Relaxed structures from a DFT study of the ligand transfer O* + COF2 → O-COF* + F*, which hands F to a top Ga atom (originally bonded to 3 O) on bare β-Ga2O3(010)

They can include metastable forms and reference structures, such as a clean host or a free molecule. Learned potentials proposed many of the starting structures, and made any amorphous part.

A slab (CF2Ga48O73), relaxed in r2SCAN+rVV10 with the first 40 atoms held:
124
Lattice="11.595 0 0 -2.9132 11.8541 0 0 0 25" pbc="T T F"
O 1.456 0.069 6.014
O 7.253 0.069 6.014
O 1.499 3.641 6.036
O 7.296 3.641 6.036
O 4.134 3.983 6
O 9.931 3.983 6
O -1.263 7.878 6.001
O 4.535 7.878 6.001
O 1.372 8.219 6.035
O 7.17 8.219 6.035
O 1.416 11.791 6.014
O 7.213 11.791 6.014
Ga 1.415 1.8 6.404
Ga 7.213 1.8 6.404
Ga -0.049 4.481 6.366
Ga 5.748 4.481 6.366
Ga 2.92 7.38 6.366
Ga 8.718 7.38 6.366
Ga 1.456 10.06 6.404
Ga 7.253 10.06 6.404
Ga 4.34 0.983 7.488
Ga 10.137 0.983 7.488
Ga 3.006 4.064 7.471
Ga 8.803 4.064 7.471
Ga -0.135 7.796 7.471
Ga 5.663 7.796 7.471
Ga -1.469 10.877 7.488
Ga 4.329 10.877 7.488
O 0.099 5.854 7.574
O 5.896 5.854 7.574
O 2.772 6.006 7.574
O 8.57 6.006 7.574
O 0.068 2.008 7.723
O 5.866 2.008 7.723
O 2.818 2.07 7.684
O 8.616 2.07 7.684
O 0.053 9.79 7.684
O 5.85 9.79 7.684
O 2.803 9.852 7.723
O 8.6 9.852 7.723
O 1.496 0 9.089
O 4.292 0.002 9.087
O 7.294 -0.001 9.084
O 10.091 0.013 9.106
O 1.557 3.881 9.127
O 7.349 3.877 9.131
O 4.181 4.076 9.062
O 9.975 4.072 9.054
O -1.314 7.792 9.058
O 4.482 7.79 9.066
O 1.31 7.983 9.126
O 7.102 7.984 9.125
Ga 1.326 1.908 9.247
Ga 7.124 1.906 9.25
Ga 0 4.917 9.192
Ga 5.8 4.925 9.199
Ga 2.862 6.937 9.196
Ga 8.66 6.947 9.191
Ga 1.545 9.951 9.24
Ga 7.34 9.96 9.235
Ga 8.79 4.024 10.547
Ga 4.318 1.014 10.598
Ga 10.116 1.012 10.641
Ga 2.997 4.022 10.555
Ga -0.133 7.83 10.552
Ga 5.666 7.832 10.556
Ga -1.451 10.858 10.605
Ga 4.344 10.85 10.593
O 5.949 1.836 10.747
O 0.145 1.855 10.737
O 8.56 2.043 10.674
O 2.769 2.055 10.659
O 0.044 5.929 10.699
O 2.848 5.938 10.716
O 5.816 5.928 10.72
O 8.61 5.935 10.697
O 0.101 9.808 10.68
O 5.903 9.8 10.678
O 2.726 9.993 10.734
O 8.539 9.975 10.718
O 10.051 3.957 12.036
O 7.305 3.849 12.108
O 1.507 3.866 12.105
O 4.258 3.91 12.081
O -1.398 7.92 12.072
O 1.346 7.99 12.103
O 4.403 7.976 12.107
O 7.148 7.985 12.117
O 10.033 0.034 12.237
O 4.206 0.079 12.217
O 4.442 11.735 12.234
O -1.387 11.775 12.238
Ga 7.136 1.845 12.345
Ga 1.268 1.879 12.346
Ga -0.015 4.95 12.301
Ga 5.789 4.927 12.314
Ga 2.878 6.922 12.313
Ga 8.677 6.886 12.309
Ga 1.515 9.992 12.31
Ga 7.364 9.966 12.283
Ga 4.359 1.467 13.41
Ga 2.903 4.135 13.39
Ga 8.733 4.098 13.372
Ga -0.05 7.715 13.39
Ga 5.765 7.703 13.41
Ga 4.254 10.291 13.355
Ga -1.524 10.382 13.421
Ga 10.146 1.279 13.597
O 8.629 2.267 13.73
O 5.98 1.928 13.796
O 0.136 1.984 13.78
O 2.811 2.298 13.769
O 8.661 5.832 13.777
O 2.875 5.867 13.781
O 0 5.987 13.784
O 5.788 5.975 13.789
O 0.018 9.55 13.773
O 8.464 9.841 13.775
O 2.633 9.874 13.781
O 5.815 9.531 13.853
O 10.01 0.034 15.254
F 4.966 11.42 15.626
C 6.253 11.205 15.745
F 6.478 10.255 16.576

A slab (CF2Ga48O73), relaxed in r2SCAN+rVV10 with the first 40 atoms held:
124
Lattice="11.595 0 0 -2.9132 11.8541 0 0 0 25" pbc="T T F"
O 1.456 0.069 6.014
O 7.253 0.069 6.014
O 1.499 3.641 6.036
O 7.296 3.641 6.036
O 4.134 3.983 6
O 9.931 3.983 6
O -1.263 7.878 6.001
O 4.535 7.878 6.001
O 1.372 8.219 6.035
O 7.17 8.219 6.035
O 1.416 11.791 6.014
O 7.213 11.791 6.014
Ga 1.415 1.8 6.404
Ga 7.213 1.8 6.404
Ga -0.049 4.481 6.366
Ga 5.748 4.481 6.366
Ga 2.92 7.38 6.366
Ga 8.718 7.38 6.366
Ga 1.456 10.06 6.404
Ga 7.253 10.06 6.404
Ga 4.34 0.983 7.488
Ga 10.137 0.983 7.488
Ga 3.006 4.064 7.471
Ga 8.803 4.064 7.471
Ga -0.135 7.796 7.471
Ga 5.663 7.796 7.471
Ga -1.469 10.877 7.488
Ga 4.329 10.877 7.488
O 0.099 5.854 7.574
O 5.896 5.854 7.574
O 2.772 6.006 7.574
O 8.57 6.006 7.574
O 0.068 2.008 7.723
O 5.866 2.008 7.723
O 2.818 2.07 7.684
O 8.616 2.07 7.684
O 0.053 9.79 7.684
O 5.85 9.79 7.684
O 2.803 9.852 7.723
O 8.6 9.852 7.723
O 1.493 0.002 9.086
O 4.291 0.002 9.089
O 10.089 0.004 9.089
O 1.562 3.881 9.122
O 7.357 3.882 9.127
O 4.186 4.073 9.06
O 9.98 4.073 9.057
O -1.305 7.788 9.076
O 4.489 7.786 9.063
O 1.313 7.98 9.139
O 7.113 7.979 9.128
O 4.376 11.853 9.09
Ga 1.328 1.909 9.24
Ga 7.122 1.907 9.245
Ga 0.005 4.921 9.188
Ga 5.804 4.925 9.196
Ga 2.865 6.943 9.193
Ga 8.671 6.939 9.2
Ga 7.345 9.952 9.245
Ga 1.544 9.946 9.252
Ga 3.002 4.024 10.547
Ga 8.793 4.029 10.548
Ga 4.322 1.01 10.601
Ga 10.115 1.019 10.597
Ga -0.133 7.834 10.593
Ga 5.678 7.835 10.551
Ga -1.446 10.842 10.592
Ga 4.345 10.843 10.602
O 0.139 1.872 10.727
O 5.936 1.869 10.736
O 2.771 2.055 10.666
O 8.559 2.055 10.662
O 0.045 5.924 10.699
O 2.842 5.932 10.708
O 5.844 5.929 10.712
O 8.647 5.939 10.72
O 0.105 9.8 10.669
O 5.904 9.803 10.672
O 2.725 9.997 10.749
O 8.531 9.989 10.736
O 1.515 3.854 12.1
O 7.3 3.86 12.115
O 10.044 3.901 12.06
O 4.256 3.951 12.081
O -1.347 7.933 12.14
O 4.421 7.935 12.077
O 1.377 7.989 12.146
O 7.18 7.996 12.125
O 4.227 0.084 12.22
O 10.032 0.084 12.217
O -1.363 11.786 12.203
O 4.453 11.793 12.212
Ga 1.318 1.859 12.312
Ga 7.115 1.873 12.324
Ga -0.024 4.925 12.278
Ga 5.795 4.96 12.318
Ga 2.898 6.918 12.292
Ga 8.719 6.918 12.329
Ga 7.357 9.995 12.328
Ga 1.545 9.996 12.352
Ga 4.38 1.439 13.438
Ga 10.177 1.46 13.421
Ga 2.906 4.115 13.381
Ga 8.714 4.131 13.39
Ga 5.775 7.735 13.392
Ga -1.499 10.397 13.402
Ga 4.31 10.43 13.429
Ga 0.042 7.709 13.501
O -0.069 5.937 13.747
O 0.059 9.607 13.724
O 5.991 1.948 13.799
O 0.196 1.961 13.785
O 2.836 2.289 13.77
O 8.629 2.293 13.767
O 2.826 5.857 13.782
O 8.611 5.854 13.788
O 5.736 6.006 13.795
O 5.849 9.574 13.76
O 8.478 9.937 13.801
O 2.698 9.953 13.806
O 1.345 7.718 15.248
C 2.013 6.841 15.707
F 1.58 5.687 16.119
F 3.234 7.026 16.13

A slab (CF2Ga48O73), relaxed in r2SCAN+rVV10 with the first 40 atoms held:
124
Lattice="11.595 0 0 -2.9132 11.8541 0 0 0 25" pbc="T T F"
O 1.456 0.069 6.014
O 7.253 0.069 6.014
O 1.499 3.641 6.036
O 7.296 3.641 6.036
O 4.134 3.983 6
O 9.931 3.983 6
O -1.263 7.878 6.001
O 4.535 7.878 6.001
O 1.372 8.219 6.035
O 7.17 8.219 6.035
O 1.416 11.791 6.014
O 7.213 11.791 6.014
Ga 1.415 1.8 6.404
Ga 7.213 1.8 6.404
Ga -0.049 4.481 6.366
Ga 5.748 4.481 6.366
Ga 2.92 7.38 6.366
Ga 8.718 7.38 6.366
Ga 1.456 10.06 6.404
Ga 7.253 10.06 6.404
Ga 4.34 0.983 7.488
Ga 10.137 0.983 7.488
Ga 3.006 4.064 7.471
Ga 8.803 4.064 7.471
Ga -0.135 7.796 7.471
Ga 5.663 7.796 7.471
Ga -1.469 10.877 7.488
Ga 4.329 10.877 7.488
O 0.099 5.854 7.574
O 5.896 5.854 7.574
O 2.772 6.006 7.574
O 8.57 6.006 7.574
O 0.068 2.008 7.723
O 5.866 2.008 7.723
O 2.818 2.07 7.684
O 8.616 2.07 7.684
O 0.053 9.79 7.684
O 5.85 9.79 7.684
O 2.803 9.852 7.723
O 8.6 9.852 7.723
O 1.492 0.004 9.084
O 4.292 0.001 9.087
O 10.089 0.002 9.088
O 1.561 3.883 9.121
O 7.356 3.882 9.129
O 4.186 4.071 9.058
O 9.979 4.074 9.06
O -1.306 7.789 9.075
O 4.487 7.79 9.063
O 1.312 7.981 9.138
O 7.111 7.979 9.13
O 4.378 11.853 9.089
Ga 1.326 1.912 9.241
Ga 7.124 1.908 9.244
Ga 0.005 4.921 9.192
Ga 5.803 4.924 9.197
Ga 2.864 6.942 9.194
Ga 8.669 6.939 9.2
Ga 1.544 9.946 9.246
Ga 7.344 9.949 9.244
Ga 3.001 4.024 10.549
Ga 4.321 1.017 10.594
Ga 10.117 1.017 10.597
Ga 8.794 4.028 10.554
Ga -0.134 7.831 10.59
Ga 5.672 7.833 10.555
Ga -1.45 10.846 10.59
Ga 4.344 10.843 10.598
O 0.136 1.874 10.727
O 5.943 1.859 10.736
O 2.768 2.057 10.658
O 8.56 2.051 10.666
O 0.044 5.925 10.704
O 2.844 5.931 10.706
O 5.834 5.928 10.714
O 8.64 5.939 10.719
O 0.104 9.806 10.67
O 5.903 9.803 10.675
O 2.723 9.999 10.748
O 8.531 9.989 10.736
O 1.509 3.858 12.102
O 4.264 3.91 12.073
O 7.304 3.856 12.113
O 10.05 3.911 12.067
O -1.354 7.93 12.133
O 4.412 7.947 12.085
O 1.375 7.999 12.142
O 7.175 7.997 12.127
O 4.227 0.093 12.215
O 10.019 0.077 12.213
O -1.368 11.799 12.194
O 4.433 11.768 12.223
Ga 1.312 1.874 12.317
Ga 7.12 1.864 12.327
Ga -0.021 4.942 12.298
Ga 5.786 4.942 12.313
Ga 2.891 6.906 12.305
Ga 8.713 6.913 12.329
Ga 1.513 10.007 12.318
Ga 7.347 9.989 12.322
Ga 10.172 1.446 13.424
Ga 4.374 1.47 13.418
Ga 2.907 4.129 13.385
Ga 8.712 4.128 13.391
Ga 5.769 7.715 13.395
Ga -1.524 10.429 13.403
Ga 4.296 10.389 13.414
Ga 0.032 7.723 13.488
O 0.038 9.631 13.696
O 0.191 1.94 13.792
O 5.994 1.937 13.799
O 2.825 2.295 13.765
O 8.626 2.287 13.76
O 2.883 5.855 13.773
O 8.64 5.853 13.792
O -0.037 5.961 13.768
O 5.782 5.987 13.788
O 5.833 9.553 13.781
O 2.664 9.944 13.808
O 8.461 9.948 13.803
O 1.342 7.877 15.27
C 1.998 8.743 15.752
F 3.261 8.612 16.063
F 1.541 9.849 16.264

A slab (CF2Ga48O73), relaxed in r2SCAN+rVV10 with the first 40 atoms held:
124
Lattice="11.595 0 0 -2.9132 11.8541 0 0 0 25" pbc="T T F"
O 1.456 0.069 6.014
O 7.253 0.069 6.014
O 1.499 3.641 6.036
O 7.296 3.641 6.036
O 4.134 3.983 6
O 9.931 3.983 6
O -1.263 7.878 6.001
O 4.535 7.878 6.001
O 1.372 8.219 6.035
O 7.17 8.219 6.035
O 1.416 11.791 6.014
O 7.213 11.791 6.014
Ga 1.415 1.8 6.404
Ga 7.213 1.8 6.404
Ga -0.049 4.481 6.366
Ga 5.748 4.481 6.366
Ga 2.92 7.38 6.366
Ga 8.718 7.38 6.366
Ga 1.456 10.06 6.404
Ga 7.253 10.06 6.404
Ga 4.34 0.983 7.488
Ga 10.137 0.983 7.488
Ga 3.006 4.064 7.471
Ga 8.803 4.064 7.471
Ga -0.135 7.796 7.471
Ga 5.663 7.796 7.471
Ga -1.469 10.877 7.488
Ga 4.329 10.877 7.488
O 0.099 5.854 7.574
O 5.896 5.854 7.574
O 2.772 6.006 7.574
O 8.57 6.006 7.574
O 0.068 2.008 7.723
O 5.866 2.008 7.723
O 2.818 2.07 7.684
O 8.616 2.07 7.684
O 0.053 9.79 7.684
O 5.85 9.79 7.684
O 2.803 9.852 7.723
O 8.6 9.852 7.723
O 4.183 4.08 9.042
O -1.353 7.806 9.022
O 4.458 7.796 9.046
O 4.295 0.012 9.114
O 10.093 0.025 9.115
O 1.549 3.868 9.141
O 7.37 3.88 9.108
O 9.989 4.076 9.051
O 1.292 7.991 9.139
O 7.083 7.995 9.108
O 4.367 11.818 9.134
O -1.41 11.851 9.085
Ga 7.146 1.884 9.243
Ga 0.008 4.918 9.197
Ga 5.81 4.908 9.188
Ga 2.851 6.934 9.197
Ga 8.619 6.949 9.179
Ga 1.558 9.967 9.194
Ga 7.311 9.975 9.242
Ga 1.326 1.901 9.269
Ga 3.013 4 10.539
Ga 8.801 4.041 10.54
Ga -0.206 7.814 10.488
Ga 5.644 7.838 10.532
Ga 4.339 1.034 10.647
O 2.79 2.049 10.644
O 0.067 9.789 10.644
Ga -1.495 10.884 10.607
Ga 10.103 1.004 10.674
O 5.952 1.882 10.721
O 8.569 2.062 10.661
O 2.798 5.913 10.696
O 5.847 5.941 10.68
O 0.073 5.955 10.702
O 8.67 5.966 10.693
O 5.885 9.795 10.668
O 2.718 9.977 10.726
O 8.525 9.98 10.727
Ga 4.344 10.841 10.699
O 0.162 1.79 10.783
O 4.26 3.971 12.021
O 10.084 3.992 12.02
O 7.333 3.934 12.053
O -1.328 7.947 12.077
O 4.414 7.886 12.052
O 7.191 7.985 12.1
Ga 1.372 9.987 12.078
O 4.313 0.006 12.249
O 1.487 3.817 12.154
O 1.508 8.065 12.247
O -1.3 11.77 12.235
O 9.966 0.004 12.258
Ga 7.084 1.972 12.32
Ga 0.018 4.962 12.309
Ga 5.791 4.966 12.293
Ga 2.935 6.827 12.316
Ga 8.714 6.918 12.308
Ga 7.396 9.939 12.336
O 4.34 11.822 12.303
Ga 1.243 1.852 12.432
Ga 2.96 4.047 13.378
Ga 8.757 4.158 13.35
Ga 0.026 7.733 13.381
Ga 5.754 7.723 13.359
Ga -1.438 10.437 13.473
Ga 4.381 1.246 13.658
Ga 10.046 1.23 13.68
O 5.911 2.097 13.72
O 2.832 2.219 13.717
O 8.612 2.354 13.657
O 5.879 9.527 13.71
O 0.171 9.617 13.733
O 2.888 5.784 13.786
O 8.719 5.881 13.78
O 0.044 6.015 13.783
O 5.816 6.001 13.774
O 8.569 9.842 13.791
Ga 4.854 10.986 13.82
O 0.099 1.786 13.874
O 3.282 10.584 14.81
F 8.956 0.1 14.865
O 4.372 0.028 15.189
C 2.262 10.975 15.429
F 1.99 10.261 16.506

A slab (CF2Ga48O73), relaxed in r2SCAN+rVV10 with the first 40 atoms held:
124
Lattice="11.595 0 0 -2.9132 11.8541 0 0 0 25" pbc="T T F"
O 1.456 0.069 6.014
O 7.253 0.069 6.014
O 1.499 3.641 6.036
O 7.296 3.641 6.036
O 4.134 3.983 6
O 9.931 3.983 6
O -1.263 7.878 6.001
O 4.535 7.878 6.001
O 1.372 8.219 6.035
O 7.17 8.219 6.035
O 1.416 11.791 6.014
O 7.213 11.791 6.014
Ga 1.415 1.8 6.404
Ga 7.213 1.8 6.404
Ga -0.049 4.481 6.366
Ga 5.748 4.481 6.366
Ga 2.92 7.38 6.366
Ga 8.718 7.38 6.366
Ga 1.456 10.06 6.404
Ga 7.253 10.06 6.404
Ga 4.34 0.983 7.488
Ga 10.137 0.983 7.488
Ga 3.006 4.064 7.471
Ga 8.803 4.064 7.471
Ga -0.135 7.796 7.471
Ga 5.663 7.796 7.471
Ga -1.469 10.877 7.488
Ga 4.329 10.877 7.488
O 0.099 5.854 7.574
O 5.896 5.854 7.574
O 2.772 6.006 7.574
O 8.57 6.006 7.574
O 0.068 2.008 7.723
O 5.866 2.008 7.723
O 2.818 2.07 7.684
O 8.616 2.07 7.684
O 0.053 9.79 7.684
O 5.85 9.79 7.684
O 2.803 9.852 7.723
O 8.6 9.852 7.723
O -1.349 7.767 9.045
O 1.413 11.833 9.033
O 10.087 0.015 9.096
O 1.52 3.908 9.126
O 7.365 3.891 9.111
O 4.169 4.119 9.052
O 9.984 4.082 9.056
O 4.457 7.775 9.076
O 7.068 7.979 9.123
O -1.39 11.836 9.124
Ga 7.165 1.875 9.222
Ga 5.806 4.919 9.198
Ga -0.008 4.957 9.205
Ga 2.837 6.924 9.216
Ga 8.615 6.941 9.191
O 1.284 7.973 9.157
Ga 1.561 9.938 9.229
Ga 7.328 9.959 9.19
O 4.382 11.802 9.16
Ga 1.318 1.907 9.273
Ga 4.308 1.169 10.418
O 2.775 2.145 10.519
Ga 2.974 4.042 10.538
Ga 8.788 4.036 10.529
Ga 10.09 1.027 10.633
O 8.55 2.071 10.643
Ga -0.25 7.82 10.564
Ga 5.607 7.806 10.584
O 8.593 9.926 10.624
O 5.94 1.924 10.669
O 0.026 5.947 10.744
O 5.79 5.911 10.727
O 8.588 5.943 10.711
O 0.092 9.727 10.707
O 5.899 9.772 10.692
O 2.763 9.92 10.736
Ga -1.41 10.888 10.686
O 0.171 1.736 10.802
O 2.772 5.948 10.763
Ga 4.355 10.843 10.754
O 3.964 0.046 11.78
O 10.005 3.928 12.028
O 4.22 3.888 12.058
O -1.416 7.916 12.131
O 7.078 7.963 12.137
Ga 7.392 9.947 12.066
O 7.012 11.811 12.129
O 1.393 3.737 12.188
O 7.21 3.843 12.162
O 4.377 7.908 12.168
Ga 1.524 10.052 12.161
Ga 7.017 1.915 12.273
Ga -0.053 4.91 12.329
Ga 5.707 4.95 12.34
Ga 8.64 6.866 12.348
O 4.33 11.803 12.348
Ga 2.836 6.87 12.415
O 1.415 8.129 12.45
O -1.474 11.602 12.419
Ga 1.055 1.765 12.542
Ga 4.049 0.871 13.406
Ga 2.872 3.955 13.363
Ga 8.701 4.021 13.38
Ga 5.713 7.689 13.448
Ga -0.11 7.672 13.558
Ga -1.667 10.164 13.59
Ga 9.874 0.969 13.689
O 5.736 1.574 13.714
O 2.703 2.076 13.68
O 8.472 2.181 13.686
O 8.236 9.738 13.684
O 2.867 5.696 13.791
O 8.652 5.767 13.777
O -0.003 5.924 13.799
O 5.784 5.964 13.836
O -0.152 1.759 13.891
O 1.827 10.885 13.861
Ga 3.498 11.664 14.026
O 5.667 9.524 14.093
O -0.372 9.264 14.368
C 6.33 10.194 14.96
O 6.568 11.405 14.959
F 4.092 11.3 15.619
F 6.686 9.526 16.031
